compound	symmetry	system	method	remark	atomic spin population (Voronoi partitioning) [electrons]	d contribution to the site's PAW-sphere spin magnetisation [electrons]
o-hafnia	Pca2<sub>1</sub>	(Ti<sub>Hf</sub> + H<sub>i</sub>) complex, charge -3, spin 1, about C1 symmetry, nucleus: Hf with 7 O at 2.05 to 2.22 Å, 3.46 Å from the atom with the most spin	HSE06	the electron may be partly the host's own	0.005	0.005